First-principles data

SiO2/Si0.75Ge0.25(110) system with the in-plane lattice parameter fixed to that of Si, Si atom (bonded to 1 F at 1.60 Å and 3 Si at 2.34 to 2.36 Å; bonded to the added F; 0.8 Å into the Si0.75Ge0.25 from the interface) at a Si dangling bond (backed by three Si, a centre of the Pb family) with added F (charge 0; 0.1 Å into the Si0.75Ge0.25 from the interface) in a stack / r2SCAN ΔSCF on HSE06 geometries (remark: atoms' shifts narrowly missed their lab check; one small model of the interface; the frozen core made Si's shifts 12% too large in test molecules) / ΔBE(Si 2p) vs. the interior average of defect-free Si0.75Ge0.25: 0.84 eV
amorphous Hf0.5Zr0.5O2 on amorphous SiO2, Si atom (bonded to 1 H at 1.43 Å and 3 O at 1.60 to 1.64 Å; bonded to the added H; 3.0 Å into the amorphous SiO2 from the interface) at interstitial H (charge -1; 2.5 Å into the amorphous SiO2 from the interface) in a stack / r2SCAN ΔSCF on HSE06 geometries (remark: atoms' shifts narrowly missed their lab check; one small model of the interface; the frozen core made Si's shifts 12% too large in test molecules; not converged with the cell's size) / Si 2p core-electron binding energy shift (ΔCEBE), zeroed at the interior average of the amorphous SiO2 film without the defect: -1.08 eV
HfO2/SiO2/Si(001), Si atom (bonded to 4 Si at 2.36 to 2.38 Å; 5.6 Å from the defect's centre; 1.7 Å into the Si from the Si/SiO2 interface at the channel's upper face) at interstitial H (charge 0; spin moment 1 μB; 1.4 Å into the amorphous SiO2 from the Si/SiO2 interface at the channel's upper face) in a stack / r2SCAN ΔSCF on HSE06 geometries (remark: atoms' shifts narrowly missed their lab check; one small model of the interface; the mean of any spin-split line; the frozen core made Si's shifts 12% too large in test molecules) / Si 2p core-level shift relative to the same atom in the defect-free structure: -0.01 eV
SiO2 layer on the (110) surface of silicon, Si atom (bonded to 3 Si at 2.33 to 2.38 Å; 2.1 Å from the defect's centre; 3.0 Å into the Si from the interface) at a Si vacancy (charge -2; 2.9 Å into the Si from the interface) in a stack / r2SCAN ΔSCF on HSE06 geometries (remark: atoms' shifts narrowly missed their lab check; one small model of the interface; the frozen core made Si's shifts 12% too large in test molecules) / Si 2p core-level shift relative to the same atom in the defect-free structure: -1.31 eV
4H-CSi, S replacing C paired with antisite C on the Si sublattice, 4H polytype, charge 0, on the C site with 4 Si at 1.88 to 1.90 Å and the Si site with 4 C at 1.88 to 1.89 Å, atom: Si with 3 C at 1.85 Å and 1 S at 2.14 Å, 2.1 Å from the defect / PBEsol ΔSCF on r2SCAN geometries (remark: such values missed their lab check; the frozen core may make Si's shifts 10 to 20% too large) / ΔEB(Si 2p) relative to the same site in the perfect lattice: 0.42 eV / Si 2p binding energy minus its site-averaged value in the defect-free lattice: 0.44 eV
epi-Si0.5Ge0.5 on (001) Si with no strain relaxation, Si atom (bonded to 2 Si at 2.35 to 2.48 Å and 1 Ge at 2.40 Å; 2.1 Å from the defect's centre; 6.3 Å into the Si0.5Ge0.5 from the interface) at a Ge vacancy (charge 0; 4.9 Å into the Si0.5Ge0.5 from the interface) in a stack / HSE06 ΔSCF (remark: atoms' shifts narrowly missed their lab check; one small model of the interface; the frozen core made Si's shifts 12% too large in test molecules) / ΔBE(Si 2p) vs. the interior average of defect-free Si0.5Ge0.5: 0.04 eV
HfO2 (monoclinic, (001) orientation) on SiO2 (amorphous), Si atom (bonded to 3 O at 1.70 to 1.91 Å; 0.0 Å from the defect's centre; 1.4 Å into the amorphous SiO2 from the interface) at a regular Si atom (as a self-trapping site) (charge -2; 1.4 Å into the amorphous SiO2 from the interface) in a stack / HSE06 ΔSCF (remark: atoms' shifts narrowly missed their lab check; one small model of the interface; atoms move off their sites; the frozen core made Si's shifts 12% too large in test molecules) / Si 2p core-electron binding energy shift (ΔCEBE), zeroed at the interior average of the amorphous SiO2 film without the defect: -2.52 eV
Si, substitutional Te atom paired with a substitutional Au atom, charge -1, atom: Si with 3 Si at 2.32 to 2.33 Å and 1 Au at 2.34 Å, 2.3 Å from the defect / r2SCAN ΔSCF (remark: such values missed their lab check; one k-point can split like atoms by about 0.3 eV; the frozen core may make Si's shifts 10 to 20% too large) / Si 2p binding energy shift with respect to the pristine bulk: -1.05 eV / initial-state Si 2p binding-energy shift with respect to the pristine crystal: -1.01 eV / final-state term of the Si 2p CLS (referenced to the defect-free bulk): -0.04 eV
HfO2 layer on the (001) surface of silicon, Si atom (bonded to 1 P at 2.33 Å and 3 Si at 2.37 to 2.42 Å; bonded to the added P; 1.6 Å into the Si from the interface) at a Si dangling bond (backed by two Si and one O) with P in place of the Si (charge 0; 0.4 Å into the Si from the interface) in a stack / r2SCAN ΔSCF on HSE06 geometries (remark: atoms' shifts narrowly missed their lab check; one small model of the interface; the frozen core made Si's shifts 12% too large in test molecules) / Si 2p core-level shift relative to the mean binding energy inside defect-free Si: 0.27 eV
AlAs, Al vacancy defect paired with Si replacing Al, charge -2, atom: Si with 4 As at 2.33 to 2.42 Å, part of the defect / HSE06 ΔSCF on r2SCAN geometries (remark: such values missed their lab check; one k-point can split like atoms by about 0.3 eV; the frozen core may make Si's shifts 10 to 20% too large) / Si 2p core-level binding energy shift relative to substitutional Si on the Al site in charge state +1: -1.10 eV
HfO2 with an interfacial layer of SiO2 on Si0.75Ge0.25(001) strained to match silicon, Si atom (bonded to 1 H at 1.48 Å, 2 Si at 2.32 to 2.33 Å and 1 Ge at 2.38 Å; bonded to the added H; 1.6 Å into the Si0.75Ge0.25 from the Si0.75Ge0.25/SiO2 interface at the channel's upper face) at a Si vacancy with added 2 H (charge 0; 2.5 Å into the Si0.75Ge0.25 from the Si0.75Ge0.25/SiO2 interface at the channel's upper face) in a stack / r2SCAN ΔSCF on HSE06 geometries (remark: atoms' shifts narrowly missed their lab check; one small model of the interface; the alloy is an ordered stand-in; the frozen core made Si's shifts 12% too large in test molecules) / ΔBE(Si 2p) vs. the interior average of defect-free Si0.75Ge0.25: -0.15 eV
rhombohedral AlLaO3, Si replacing Al paired with N replacing O, charge 0, atom: Si with 1 N at 1.79 Å and 5 O at 1.84 to 1.86 Å, part of the defect / HSE06 ΔSCF on r2SCAN geometries (remark: such values missed their lab check; the frozen core may make Si's shifts 10 to 20% too large) / Si 2p core-level binding energy shift relative to substitutional Si on the Al site in charge state +1: -0.59 eV
4H-SiC with a nitrided SiO2 dielectric on its polar faces, Si atom (bonded to 3 O at 1.61 to 1.63 Å and 1 Si at 2.36 Å; 1.2 Å from the defect's centre; 4.2 Å into the amorphous SiO2 from the interface at the C face (000-1) of 4H-SiC) at an O vacancy (charge 0; 3.4 Å into the amorphous SiO2 from the interface at the C face (000-1) of 4H-SiC) in a stack / PBEsol ΔSCF on HSE06 geometries (remark: atoms' shifts narrowly missed their lab check; one small model of the interface; the frozen core made Si's shifts 12% too large in test molecules; includes this model's interface dipole) / Si 2p XPS peak shift toward higher binding energy relative to the mean line inside defect-free 4H-SiC: 1.66 eV / ΔE_init(Si 2p) relative to the mean binding energy inside defect-free 4H-SiC: 0.49 eV / final-state shift ΔE_final(Si 2p) vs. the mean line inside defect-free 4H-SiC: 1.17 eV
a-SiO2/a-InGaZnO4 stack (model 2), Si atom (bonded to 4 O at 1.60 to 1.64 Å; 3.4 Å from the defect's centre; 1.2 Å into the amorphous SiO2 from the interface) at an O vacancy (charge 0; 2.9 Å into the amorphous SiO2 from the interface) in a stack / r2SCAN ΔSCF on HSE06 geometries (remark: atoms' shifts narrowly missed their lab check; one small model of the interface; includes a wider rearrangement of the stack; atoms move off their sites; the carrier is trapped on other atoms nearby; the frozen core made Si's shifts 12% too large in test molecules) / Si 2p core-level shift relative to the same atom in the defect-free structure: -0.61 eV
Si3N4 capped with SiO2, Si atom (bonded to 2 O at 1.62 to 1.63 Å, 1 N at 1.72 Å and 1 Si at 2.43 Å; 1.2 Å from the defect's centre; 0.2 Å into the amorphous Si3N4 from the interface) at an O vacancy (charge 0; 0.3 Å into the amorphous Si3N4 from the interface) in a stack / PBEsol ΔSCF on HSE06 geometries (remark: atoms' shifts narrowly missed their lab check; one small model of the interface; the frozen core made Si's shifts 12% too large in test molecules) / Si 2p core-level shift relative to the same atom in the defect-free structure: -0.70 eV / Si 2p initial-state shift referenced to the same atom without the defect: -0.20 eV / ΔEB^final(Si 2p), screening term only, vs. the same atom without the defect: -0.50 eV
Si4O5N2 on Si(001), Si atom (bonded to 1 H at 1.47 Å, 2 O at 1.61 to 1.62 Å and 1 N at 1.72 Å; 1.9 Å from the defect's centre; 4.6 Å into the amorphous Si4O5N2 from the other interface) at an O vacancy (charge +1; spin moment 1 μB; 4.7 Å into the amorphous Si4O5N2 from the interface) in a stack / PBEsol ΔSCF on HSE06 geometries (remark: atoms' shifts narrowly missed their lab check; one small model of the interface; the mean of any spin-split line; atoms move off their sites; a bond of the stack has broken; the frozen core made Si's shifts 12% too large in test molecules) / Si 2p core-level shift relative to the same atom in the defect-free structure: -0.68 eV